Calculated properties

Compound, Case, Theory, Remark, Result
"aqueous conversion of [Fe(C2H3N3)2(H2O)4]³⁺ (octahedral, sextet, ligand bound by 2 ring N, protonated at ring N ×2) to [Fe(C2H3N3)(C2H4N3)(OH)(H2O)3]³⁺ (octahedral, sextet, ligand bound by 2 ring N, protonated at ring N ×3)", "balanced by liquid water; ligand, in any protonation state: 1,2,4-triazole", PBE0-D3(BJ)/SMD//B3LYP-D4 with no outer waters, not checked against measurements, standard-state Gibbs free energy change (25 °C) -4.1 kJ/mol
H interstitial defect in a low-density amorphous InGaZnO₄ network (4.75 g cm⁻³), mean over sites, DFT-HSE06, a learned potential made the glass; not checked against measurements; in r2SCAN it would probably ionise first at some sites, "E_a,min of a single metal-to-metal H hop, q = -1 0.70 eV"